| formula | space group | method | result |
|---|---|---|---|
| ZnNiTi | #189 | r2SCAN meta-GGA | imaginary part of the interband dielectric function at 0.5 eV 99; imaginary part of the interband dielectric function at 0.75 eV 42; imaginary part of the interband dielectric function at 1 eV 26; imaginary part of the interband dielectric function at 1.25 eV 26; imaginary part of the interband dielectric function at 1.5 eV 27; imaginary part of the interband dielectric function at 2 eV 28 |
| HfSc2Te4 | #12 | r2SCAN+rVV10 | worst-axis resistivity scaling figure of merit ρ_0 × λ 79.6 ×10⁻¹⁶ Ω m² |
| CuIr2Rh2 | #164 | r2SCAN meta-GGA | unscreened Drude plasma energy 6.94 eV; smallest principal Drude plasma energy ħω_p 5.15 eV; localised surface plasmon Q factor (−ε_1/ε_2) for 633 nm light 0.75; solar absorptance at zero transmittance 23 %; visible transmittance T_vis at a film thickness of 10 nm 14 %; spectral width of the indefinite-permittivity range 0.00 eV |
| GaZn3Ba3 | #12 | r2SCAN meta-GGA | electron occupation of the 5p subshell per barium atom 6.0; DOS-weighted average of E − E_F over occupied Ba 5p states -14.20 eV; electron occupation of the 3d subshell per zinc atom 10; DOS-weighted average of E − E_F over occupied Zn 3d states -7.27 eV; electron occupation of the 4s subshell per gallium atom 1.7; DOS-weighted average of E − E_F over occupied Ga 4s states -5.87 eV |
| Ni6Y2SiB | #166 | r2SCAN meta-GGA | heat of formation -0.51 eV per atom |
| NpTl5Se4 | #12 | r2SCAN+rVV10 | Np-site μ_spin magnitude (incl. SOC) 3.43 μ_B; total spin moment M_spin with spin–orbit coupling (SOC) 3.60 μB per formula unit |
| In6Ir5 | #71 | r2SCAN meta-GGA | colour parameter L* 75; CIE 1976 a* coordinate 3; CIELAB yellow-blue coordinate b* 4; CIELAB chroma C* 5 |
| TlCuTiTe3 | P21/m | r2SCAN+rVV10 | shortest Cu–Te distance 2.58 Å; shortest Ti–Te distance 2.68 Å; shortest Tl–Te distance 3.32 Å |
| SnAu2Sr2 | #15 | r2SCAN meta-GGA | calculated E_g 0.00 eV |
| SnAuBa2 | #11 | r2SCAN meta-GGA | reflectance dip wavelength 410 nm; reflectance at the dip 26 % |
| Ni2BaAs4 | #70 | r2SCAN meta-GGA | magnitude of e²qQ/h at the Ni site 6.02 MHz; maximum nickel nuclear quadrupole resonance (NQR) frequency 3.17 MHz; arsenic electric field gradient (V_zz) -18.4 ×10²¹ V/m²; As-site field-gradient asymmetry parameter 0.89; magnitude of e²qQ/h at the As site 138 MHz; maximum arsenic nuclear quadrupole resonance (NQR) frequency 77.7 MHz |
| RuCo3Sc2 | #166 | r2SCAN meta-GGA | imaginary part of the interband dielectric function at 3 eV 15; imaginary part of the interband dielectric function at 5 eV 8.2 |
| SnTa2O6 | C2/c | r2SCAN meta-GGA | electron effective mass at 6° from c* 1.4 m_e; conduction-band effective mass along b 2.3 m_e; effective mass of electrons at an angle of 6° to the crystallographic a axis 6.3 m_e |
| Pt6ZrHf | #194 | r2SCAN meta-GGA | average partial charge on hafnium by Bader partitioning 2.02 e; average partial charge on zirconium by Bader partitioning 1.96 e; average partial charge on platinum by Bader partitioning -0.66 e |
| Y2ZnAl2 | Immm | r2SCAN meta-GGA | Y 4d projected DOS at the Fermi level (states/eV per Y atom) 1.02; Zn 3d projected DOS at the Fermi level (states/eV per Zn atom) 0.016; Al 3p projected DOS at the Fermi level (states/eV per Al atom) 0.36 |
| barite (barium sulfate) | - | GW (G0W0@r2SCAN) | calculated E_g 9.59 eV |